Relaxed structures from a DFT study of Nb on Al's site at the 1/2⟨110⟩ 60° dislocation in Al (Fm-3m)

They can include metastable forms and reference structures, such as a clean host or a free molecule. Learned potentials proposed many of the starting structures, and made any amorphous part.

The defect in the dipole's cell (Al629Nb), relaxed in PBEsol with the first 426 atoms held:
630
Lattice="43.3893 0 -0.7098 1.2841 27.7781 0.7352 0 0 8.5178" pbc="T T T"
Al 20.826 1.059 -0.305
Al 42.283 10.453 -0.291
Al 39.009 12.646 -0.262
Al 27.617 3.15 -0.191
Al 22.583 3.271 -0.233
Al 24.313 5.518 -0.17
Al 40.767 8.048 -0.192
Al 37.442 10.248 -0.186
Al 36.067 0.99 -0.058
Al 32.639 3.179 -0.118
Al 37.671 3.33 -0.068
Al 29.294 5.449 -0.14
Al 34.268 5.519 -0.109
Al 39.254 5.678 -0.104
Al 26.018 7.792 -0.125
Al 30.944 7.769 -0.119
Al 21.109 7.94 -0.125
Al 35.867 7.873 -0.133
Al 22.811 10.21 -0.08
Al 41.154 1.187 -0.003
Al 42.734 3.523 -0.03
Al 2.209 8.272 0.344
Al 3.698 10.674 0.251
Al 0.896 5.864 0.652
Al 2.873 1.386 0.794
Al 4.491 3.717 0.83
Al 44.328 24.488 0.819
Al 40.845 26.63 0.753
Al 41.233 19.77 0.943
Al 42.745 22.14 0.854
Al 8.019 1.49 0.991
Al 42.991 15.171 1.014
Al 18.273 1.177 1.109
Al 13.153 1.408 1.09
Al 9.747 3.768 1.118
Al 6.125 5.994 1.135
Al 41.42 12.756 1.096
Al 25.104 3.194 1.203
Al 20.053 3.373 1.179
Al 14.944 3.61 1.175
Al 21.814 5.596 1.242
Al 43.195 8.152 1.166
Al 39.868 10.345 1.187
Al 30.129 3.143 1.265
Al 35.153 3.246 1.332
Al 26.805 5.466 1.262
Al 31.78 5.468 1.298
Al 36.758 5.592 1.316
Al 16.768 5.804 1.251
Al 41.759 5.77 1.322
Al 11.492 6.012 1.274
Al 28.48 7.762 1.299
Al 33.406 7.808 1.298
Al 23.559 7.853 1.292
Al 18.676 8.045 1.302
Al 38.322 7.954 1.264
Al 13.914 8.303 1.338
Al 38.609 1.086 1.392
Al 40.196 3.424 1.367
Al 9.278 8.399 1.398
Al 20.391 10.314 1.353
Al 15.6 10.571 1.396
Al 17.28 12.84 1.433
Al 10.841 10.766 1.463
Al 12.485 13.056 1.479
Al 14.131 15.335 1.505
Al 9.285 15.421 1.545
Al 15.8 17.611 1.541
Al 2.543 26.828 1.519
Al 4.59 8.361 1.597
Al 6.091 10.733 1.584
Al 7.673 13.087 1.55
Al 4.438 15.35 1.617
Al 1.169 17.57 1.647
Al 6.042 17.709 1.586
Al 10.927 17.733 1.557
Al 2.744 19.945 1.594
Al 17.502 19.881 1.586
Al 12.593 20.028 1.586
Al 7.667 20.05 1.58
Al 4.342 22.299 1.57
Al 14.298 22.302 1.631
Al 9.317 22.37 1.6
Al 5.97 24.639 1.578
Al 7.621 26.969 1.622
Al 2.851 12.971 1.67
Al 16.026 24.549 1.694
Al 10.992 24.67 1.651
Al 12.698 26.944 1.728
Al 1.298 10.569 1.763
Al 17.784 26.762 1.766
Al 1.9 3.621 2.147
Al 38.295 26.529 2.14
Al 0.314 1.288 2.159
Al 3.465 5.945 2.217
Al 41.802 24.394 2.223
Al 43.389 26.731 2.198
Al 5.437 1.463 2.298
Al 43.678 19.864 2.326
Al 7.12 3.751 2.441
Al 43.83 12.869 2.449
Al 42.132 17.473 2.403
Al 20.826 1.059 2.534
Al 15.714 1.298 2.523
Al 10.59 1.477 2.476
Al 42.283 10.453 2.548
Al 40.58 15.061 2.495
Al 27.617 3.15 2.649
Al 22.583 3.271 2.606
Al 17.508 3.488 2.596
Al 12.357 3.721 2.583
Al 40.767 8.048 2.648
Al 39.009 12.646 2.577
Al 32.639 3.179 2.722
Al 29.294 5.449 2.7
Al 24.312 5.518 2.669
Al 34.268 5.519 2.73
Al 19.304 5.694 2.663
Al 39.254 5.678 2.736
Al 14.176 5.92 2.684
Al 8.78 6.023 2.666
Al 26.018 7.792 2.714
Al 30.943 7.769 2.72
Al 21.109 7.94 2.714
Al 35.867 7.873 2.706
Al 16.274 8.166 2.736
Al 37.442 10.248 2.653
Al 36.067 0.99 2.781
Al 41.154 1.187 2.837
Al 37.671 3.33 2.771
Al 42.734 3.523 2.809
Al 11.592 8.408 2.785
Al 22.811 10.21 2.76
Al 17.988 10.436 2.791
Al 13.221 10.698 2.846
Al 19.672 12.708 2.832
Al 6.946 8.365 2.88
Al 8.466 10.761 2.934
Al 14.886 12.964 2.875
Al 10.078 13.096 2.929
Al 16.541 15.235 2.907
Al 11.711 15.399 2.942
Al 5.264 13.044 3.023
Al 6.861 15.402 2.995
Al 3.602 17.651 3.031
Al 8.484 17.739 2.988
Al 13.367 17.689 2.969
Al 5.204 20.01 3.003
Al 15.051 19.967 3.008
Al 10.131 20.057 3.002
Al 1.852 22.226 2.984
Al 6.83 22.35 3.002
Al 11.806 22.353 3.037
Al 3.457 24.572 2.968
Al 8.481 24.676 3.034
Al 5.082 26.911 2.983
Al 3.698 10.674 3.091
Al 2.017 15.271 3.087
Al 16.796 22.224 3.058
Al 18.557 24.448 3.121
Al 13.506 24.626 3.097
Al 10.161 26.978 3.105
Al 2.209 8.272 3.184
Al 20.337 26.644 3.191
Al 15.237 26.868 3.173
Al 0.896 5.864 3.491
Al 2.873 1.386 3.633
Al 40.845 26.63 3.592
Al 4.491 3.717 3.669
Al 42.745 22.14 3.694
Al 44.328 24.488 3.658
Al 8.019 1.49 3.83
Al 41.233 19.77 3.782
Al 18.273 1.177 3.948
Al 13.153 1.408 3.929
Al 41.42 12.756 3.935
Al 42.991 15.171 3.853
Al 25.104 3.194 4.042
Al 20.053 3.373 4.018
Al 14.944 3.61 4.014
Al 9.747 3.768 3.958
Al 6.125 5.994 3.974
Al 43.195 8.152 4.005
Al 39.868 10.345 4.027
Al 30.129 3.143 4.105
Al 26.805 5.466 4.102
Al 31.78 5.468 4.137
Al 21.814 5.596 4.082
Al 16.768 5.804 4.09
Al 11.492 6.012 4.114
Al 28.48 7.762 4.138
Al 33.406 7.808 4.137
Al 23.559 7.853 4.131
Al 18.676 8.045 4.142
Al 38.322 7.954 4.104
Al 38.609 1.086 4.231
Al 35.153 3.246 4.171
Al 40.196 3.424 4.206
Al 36.758 5.592 4.155
Al 41.759 5.77 4.161
Al 13.914 8.303 4.177
Al 9.278 8.399 4.238
Al 20.391 10.314 4.192
Al 15.6 10.571 4.235
Al 10.841 10.766 4.302
Al 17.28 12.84 4.272
Al 12.485 13.056 4.318
Al 14.131 15.335 4.344
Al 4.59 8.361 4.436
Al 6.091 10.733 4.423
Al 7.673 13.087 4.389
Al 9.285 15.421 4.384
Al 15.8 17.611 4.38
Al 6.042 17.709 4.425
Al 10.927 17.733 4.397
Al 2.744 19.945 4.433
Al 17.502 19.881 4.426
Al 12.593 20.028 4.425
Al 7.667 20.05 4.419
Al 4.342 22.299 4.409
Al 9.317 22.37 4.44
Al 5.97 24.639 4.417
Al 2.543 26.828 4.358
Al 2.851 12.971 4.509
Al 4.438 15.35 4.456
Al 1.169 17.57 4.487
Al 14.298 22.302 4.47
Al 16.026 24.549 4.533
Al 10.992 24.67 4.49
Al 7.621 26.969 4.461
Al 1.298 10.569 4.602
Al 17.784 26.762 4.605
Al 12.698 26.944 4.567
Al 0.314 1.288 4.998
Al 1.9 3.621 4.986
Al 38.295 26.529 4.98
Al 43.389 26.731 5.037
Al 5.437 1.463 5.137
Al 3.465 5.945 5.056
Al 41.802 24.394 5.062
Al 42.132 17.473 5.243
Al 43.678 19.864 5.165
Al 10.59 1.477 5.316
Al 7.12 3.751 5.281
Al 43.83 12.869 5.289
Al 40.58 15.061 5.334
Al 20.826 1.059 5.374
Al 15.714 1.298 5.362
Al 22.583 3.271 5.445
Al 17.508 3.488 5.436
Al 12.357 3.721 5.422
Al 42.283 10.453 5.387
Al 39.009 12.646 5.417
Al 27.617 3.15 5.488
Al 29.294 5.449 5.539
Al 24.312 5.518 5.508
Al 19.304 5.694 5.502
Al 14.176 5.92 5.523
Al 8.78 6.023 5.506
Al 35.867 7.873 5.545
Al 40.767 8.048 5.487
Al 37.442 10.248 5.493
Al 36.067 0.99 5.62
Al 32.639 3.179 5.561
Al 37.671 3.33 5.61
Al 42.734 3.523 5.648
Al 34.268 5.519 5.57
Al 39.254 5.678 5.575
Al 26.018 7.792 5.553
Al 30.944 7.769 5.56
Al 21.109 7.94 5.553
Al 16.274 8.166 5.576
Al 11.592 8.408 5.624
Al 22.811 10.21 5.599
Al 17.988 10.436 5.63
Al 41.154 1.187 5.676
Al 6.946 8.365 5.72
Al 13.221 10.698 5.685
Al 19.672 12.708 5.671
Al 14.886 12.964 5.714
Al 16.541 15.235 5.746
Al 8.466 10.761 5.773
Al 10.078 13.096 5.768
Al 6.861 15.402 5.835
Al 11.711 15.399 5.781
Al 8.484 17.739 5.827
Al 13.367 17.689 5.809
Al 5.204 20.01 5.842
Al 15.051 19.967 5.847
Al 10.131 20.057 5.841
Al 1.852 22.226 5.823
Al 6.83 22.35 5.841
Al 3.457 24.572 5.807
Al 5.082 26.911 5.823
Al 3.698 10.674 5.93
Al 5.264 13.044 5.863
Al 2.017 15.271 5.926
Al 3.602 17.651 5.871
Al 16.796 22.224 5.897
Al 11.806 22.353 5.877
Al 13.506 24.626 5.936
Al 8.481 24.676 5.873
Al 10.161 26.978 5.945
Al 2.209 8.272 6.023
Al 18.557 24.448 5.96
Al 20.337 26.644 6.031
Al 15.237 26.868 6.012
Al 0.896 5.864 6.33
Al 40.845 26.63 6.432
Al 2.873 1.386 6.472
Al 4.491 3.717 6.508
Al 42.745 22.14 6.533
Al 44.328 24.488 6.497
Al 41.233 19.77 6.622
Al 8.019 1.49 6.669
Al 42.991 15.171 6.692
Al 18.273 1.177 6.787
Al 13.153 1.408 6.769
Al 9.747 3.768 6.797
Al 6.125 5.994 6.814
Al 43.195 8.152 6.845
Al 41.42 12.756 6.775
Al 30.129 3.143 6.944
Al 25.104 3.194 6.882
Al 20.053 3.373 6.858
Al 14.944 3.61 6.853
Al 26.805 5.466 6.941
Al 21.814 5.596 6.921
Al 16.768 5.804 6.929
Al 38.322 7.954 6.943
Al 39.868 10.345 6.866
Al 35.153 3.246 7.01
Al 40.196 3.424 7.046
Al 31.78 5.468 6.976
Al 36.758 5.592 6.995
Al 41.759 5.77 7
Al 11.493 6.012 6.953
Al 28.48 7.762 6.977
Al 33.406 7.808 6.976
Al 23.559 7.853 6.971
Al 18.676 8.045 6.981
Al 13.914 8.303 7.016
Al 20.391 10.314 7.032
Al 38.609 1.086 7.071
Al 9.278 8.399 7.077
Al 15.6 10.571 7.074
Al 10.841 10.766 7.142
Al 17.28 12.84 7.112
Al 7.673 13.087 7.228
Al 12.485 13.056 7.157
Al 14.131 15.335 7.183
Al 9.285 15.421 7.223
Al 15.8 17.611 7.219
Al 10.927 17.733 7.236
Al 4.342 22.299 7.248
Al 2.543 26.828 7.197
Al 4.59 8.361 7.275
Al 6.091 10.733 7.262
Al 2.851 12.971 7.348
Al 4.438 15.35 7.295
Al 1.169 17.57 7.326
Al 6.042 17.709 7.265
Al 2.744 19.945 7.273
Al 17.502 19.881 7.265
Al 12.593 20.028 7.264
Al 7.667 20.05 7.258
Al 14.298 22.302 7.31
Al 9.317 22.37 7.279
Al 5.97 24.639 7.256
Al 10.992 24.67 7.33
Al 7.621 26.969 7.301
Al 1.298 10.569 7.442
Al 16.026 24.549 7.372
Al 17.784 26.762 7.445
Al 12.698 26.944 7.406
Al 0.314 1.288 7.838
Al 1.9 3.621 7.826
Al 38.295 26.529 7.819
Al 3.465 5.945 7.895
Al 41.802 24.394 7.901
Al 43.389 26.731 7.876
Al 5.437 1.463 7.977
Al 43.678 19.864 8.005
Al 7.12 3.751 8.12
Al 43.83 12.869 8.128
Al 42.132 17.473 8.082
Al 15.714 1.298 8.202
Al 10.59 1.477 8.155
Al 40.58 15.061 8.174
Al 17.508 3.488 8.275
Al 12.357 3.721 8.262
Al 19.304 5.694 8.341
Al 8.78 6.023 8.345
Al 14.176 5.92 8.362
Al 16.274 8.166 8.415
Al 11.592 8.408 8.464
Al 17.988 10.436 8.47
Al 13.221 10.698 8.524
Al 19.672 12.708 8.511
Al 6.946 8.365 8.559
Al 8.466 10.761 8.613
Al 14.886 12.964 8.553
Al 10.078 13.096 8.607
Al 16.541 15.235 8.586
Al 11.711 15.399 8.621
Al 13.367 17.689 8.648
Al 3.457 24.572 8.647
Al 5.264 13.044 8.702
Al 6.861 15.402 8.674
Al 3.602 17.651 8.71
Al 8.484 17.739 8.667
Al 5.204 20.01 8.681
Al 15.051 19.967 8.687
Al 10.131 20.057 8.68
Al 1.852 22.226 8.663
Al 16.796 22.224 8.737
Al 6.83 22.35 8.681
Al 11.806 22.353 8.716
Al 8.481 24.676 8.713
Al 5.082 26.911 8.662
Al 2.017 15.271 8.766
Al 18.557 24.448 8.8
Al 13.506 24.626 8.776
Al 10.161 26.978 8.784
Al 20.337 26.644 8.87
Al 15.237 26.868 8.852
Al 25.916 0.872 -0.27
Al 30.992 0.851 -0.16
Al 34.171 12.47 -0.152
Al 27.69 10.087 -0.096
Al 32.569 10.11 -0.123
Al 29.328 12.431 -0.08
Al 30.937 14.781 -0.082
Al 24.484 12.487 -0.04
Al 26.129 14.763 -0.012
Al 27.763 17.119 0.015
Al 24.666 19.501 0.127
Nb 29.287 19.512 0.075
Al 27.318 21.753 0.172
Al 32.571 21.837 0.305
Al 28.898 24.081 0.333
Al 23.695 24.19 0.283
Al 25.464 26.406 0.365
Al 30.608 26.326 0.459
Al 34.146 24.106 0.651
Al 35.746 26.436 0.673
Al 37.722 21.952 0.823
Al 39.265 24.295 0.783
Al 39.715 17.366 1.04
Al 23.376 0.951 1.124
Al 38.174 14.948 1.142
Al 36.393 19.549 1.11
Al 28.45 0.84 1.191
Al 36.593 12.545 1.215
Al 34.925 17.131 1.207
Al 33.526 0.907 1.32
Al 25.248 10.134 1.332
Al 30.127 10.084 1.311
Al 35.007 10.169 1.27
Al 31.743 12.429 1.307
Al 33.357 14.772 1.279
Al 26.911 12.424 1.359
Al 22.07 12.585 1.395
Al 28.536 14.772 1.376
Al 23.72 14.851 1.426
Al 30.131 17.131 1.367
Al 31.671 19.459 1.394
Al 18.936 15.111 1.469
Al 25.383 17.11 1.465
Al 20.622 17.384 1.51
Al 26.984 19.388 1.533
Al 22.333 19.658 1.568
Al 29.88 21.795 1.617
Al 24.467 21.882 1.607
Al 19.309 22.128 1.637
Al 26.278 24.084 1.701
Al 21.105 24.336 1.699
Al 31.508 24.064 1.829
Al 28.024 26.339 1.817
Al 22.897 26.519 1.771
Al 33.179 26.358 2.009
Al 35.16 21.864 2.138
Al 36.708 24.195 2.163
Al 40.247 22.049 2.272
Al 38.806 19.665 2.42
Al 37.311 17.249 2.541
Al 25.913 0.877 2.569
Al 35.763 14.844 2.633
Al 30.988 0.847 2.68
Al 27.686 10.086 2.745
Al 32.567 10.115 2.715
Al 34.166 12.473 2.689
Al 30.934 14.749 2.75
Al 32.498 17.095 2.721
Al 34.006 19.448 2.687
Al 29.328 12.404 2.754
Al 24.481 12.48 2.796
Al 26.118 14.747 2.828
Al 21.327 14.98 2.868
Al 27.745 17.026 2.866
Al 23.002 17.25 2.906
Al 18.218 17.506 2.947
Al 29.313 19.412 2.868
Al 24.686 19.517 2.975
Al 19.927 19.777 2.998
Al 27.046 21.809 3.034
Al 21.844 22.021 3.043
Al 32.47 21.81 3.128
Al 23.67 24.208 3.119
Al 28.853 24.033 3.164
Al 25.459 26.411 3.199
Al 30.588 26.326 3.295
Al 34.121 24.087 3.487
Al 35.736 26.429 3.515
Al 39.268 24.298 3.621
Al 37.728 21.953 3.659
Al 39.72 17.365 3.881
Al 36.397 19.548 3.945
Al 28.452 0.842 4.031
Al 23.377 0.948 3.966
Al 38.171 14.949 3.98
Al 34.9 17.145 4.044
Al 35.008 10.168 4.109
Al 31.745 12.432 4.148
Al 36.592 12.547 4.053
Al 33.34 14.787 4.118
Al 33.527 0.907 4.16
Al 25.246 10.131 4.172
Al 30.127 10.088 4.155
Al 26.905 12.417 4.201
Al 22.07 12.585 4.234
Al 28.533 14.711 4.221
Al 30.112 17.097 4.231
Al 23.716 14.85 4.271
Al 18.939 15.109 4.309
Al 25.366 17.103 4.301
Al 27.033 19.387 4.345
Al 31.628 19.462 4.271
Al 20.614 17.38 4.35
Al 22.32 19.653 4.404
Al 29.811 21.777 4.43
Al 24.416 21.899 4.45
Al 19.307 22.127 4.477
Al 26.253 24.108 4.547
Al 21.105 24.334 4.541
Al 22.898 26.519 4.613
Al 31.48 24.063 4.662
Al 28.023 26.345 4.655
Al 33.17 26.344 4.847
Al 35.174 21.862 4.977
Al 36.718 24.197 5.002
Al 40.244 22.047 5.111
Al 38.805 19.662 5.259
Al 25.914 0.877 5.409
Al 37.31 17.25 5.374
Al 30.988 0.845 5.519
Al 34.168 12.471 5.524
Al 35.757 14.846 5.471
Al 34.006 19.449 5.517
Al 27.687 10.085 5.585
Al 32.566 10.113 5.557
Al 29.328 12.399 5.604
Al 24.482 12.482 5.64
Al 30.937 14.746 5.597
Al 32.485 17.108 5.58
Al 26.119 14.749 5.668
Al 21.328 14.979 5.711
Al 27.747 17.033 5.673
Al 23.003 17.25 5.748
Al 18.217 17.506 5.788
Al 24.688 19.516 5.79
Al 29.297 19.462 5.783
Al 19.927 19.777 5.839
Al 27.075 21.805 5.827
Al 32.489 21.82 5.948
Al 21.844 22.021 5.892
Al 28.853 24.027 6.003
Al 23.676 24.202 5.966
Al 30.584 26.313 6.139
Al 25.461 26.403 6.053
Al 34.126 24.08 6.328
Al 35.739 26.429 6.351
Al 37.729 21.951 6.495
Al 39.269 24.295 6.462
Al 39.715 17.365 6.719
Al 23.375 0.95 6.804
Al 38.172 14.948 6.819
Al 36.396 19.547 6.781
Al 28.449 0.832 6.871
Al 35.007 10.167 6.949
Al 36.593 12.545 6.893
Al 34.917 17.137 6.876
Al 33.527 0.905 6.997
Al 25.25 10.134 7.01
Al 30.127 10.081 6.996
Al 26.911 12.423 7.044
Al 31.745 12.424 6.991
Al 33.353 14.771 6.955
Al 22.07 12.584 7.073
Al 28.538 14.769 7.064
Al 23.72 14.852 7.113
Al 18.936 15.111 7.148
Al 25.386 17.11 7.134
Al 30.121 17.152 7.093
Al 31.65 19.497 7.128
Al 20.62 17.385 7.19
Al 26.981 19.399 7.176
Al 22.334 19.656 7.239
Al 29.897 21.813 7.254
Al 24.482 21.88 7.293
Al 19.309 22.129 7.317
Al 26.295 24.059 7.399
Al 21.106 24.336 7.382
Al 31.504 24.052 7.515
Al 28.02 26.332 7.49
Al 22.9 26.516 7.454
Al 33.183 26.351 7.681
Al 35.21 21.87 7.815
Al 36.721 24.202 7.84
Al 40.243 22.048 7.952
Al 38.803 19.665 8.097
Al 37.312 17.247 8.215
Al 35.77 14.84 8.309
Al 32.542 17.073 8.392
Al 34.025 19.442 8.358
Al 21.327 14.981 8.549
Al 23.008 17.244 8.585
Al 18.218 17.506 8.627
Al 19.933 19.776 8.678
Al 21.845 22.021 8.727
